A neutral Al interstitial in YSc2AlC (P4/mmm) (30-atom cell, from the pure elements) was studied in LDA (remark: doubtful: it includes the strain energy of another functional's geometry), where its ΔE_f equals 0.51 eV.